{"compound": "gaseous TaCl3(NH2)", "system": "name: amidotrichlorotantalum", "method": "ωB97M-V//ωB97X-D3(BJ)", "remark": "spin-contaminated", "ΔE for anion relaxation from the neutral equilibrium structure [eV]": -0.68}
{"compound": "4H-SiC", "system": "tantalum replacing carbon (Ta_C), 4H phase, k site of the C sublattice, net charge +1, with off-center relaxation of Ta", "method": "PBEsol", "remark": "from a small supercell, whose images affect the defect strongly", "tantalum–silicon separation for the 4th closest Si in the combined coordination environment of Ta and its unrelaxed site [Å]": 2.67, "k_stretch(Ta–Si) for the 4th closest Si to Ta among those adjacent to it or to its initial site [eV/Å²]": 5.2}
{"compound": "SiO2/strained-Si0.75Ge0.25(110) (in-plane lattice constant of Si)", "system": "Si atom (bonded to 3 O at 1.62 to 1.63 Å and 1 Si at 2.55 Å; 1.3 Å from the defect's centre; 5.3 Å into the amorphous SiO2 from the interface) at an O vacancy (charge 0; 5.5 Å into the amorphous SiO2 from the interface) in a stack", "method": "HSE06 ΔSCF", "remark": "atoms' shifts narrowly missed their lab check; one small model of the interface; the frozen core made Si's shifts 12% too large in test molecules; includes this model's interface dipole", "Si 2p CLS vs. the mean BE in the defect-free Si0.75Ge0.25 interior [eV]": 3.51}
{"compound": "N on O's site in amorphous InGaZnO4 (cooled at 270 K/ps)", "system": "at an O site originally bonded to Zn at 1.87 Å, Zn at 1.98 Å, In at 2.08 Å, In at 2.22 Å", "method": "DD-PBE0", "remark": "a learned potential made the glass; not checked against measurements, and a related check on crystals missed; one site in one model", "reaction energy Er for occupying the vacant O site from ½N2 (charge state going from 0 to -1, electron chemical potential at the CBM, negative if downhill) [eV]": -0.21, "reaction energy Er for occupying the vacant O site from ½N2 (charge state going from +2 to -1, electron chemical potential at the CBM, negative if downhill) [eV]": -1.77}